Simulation summary

Q: What does r²SCAN+rVV10 give for layered hexagonal Al0.67Sc0.33N co-doped with 2.08 cat% Zn and 2.08 cat% Hf, held flat (stress-free, Al30Sc16HfZnN48 SQS supercell, one configuration)?
A: The cell volume per cation is 22.06 Å^3 and the axial ratio is 1.253.

Task: estimate the r²SCAN with a full core hole result for an O atom (neighbours Ga at 1.82 Å (which has 4 O), In at 2.11 Å (5 O), In at 2.11 Å (5 O)) in amorphous InGaZnO4 of low density (4.75 g/cm³) (defect-free, quenched sample 5, 1 eV broadening, energy scale calibrated to ZnO's measured peak) (remark: not checked against measurements; a learned potential made the glass).
Answer: oxygen K-edge photoabsorption cross section at peak 1 of 4 0.99 Mb, maximum cross-section σ_max of O K-edge absorption peak 2 of 4 0.78 Mb, O K-edge NEXAFS cross section at the 3rd of 4 maxima 0.75 Mb and absolute height of the 4th of 4 oxygen K-edge XAS peaks 0.39 Mb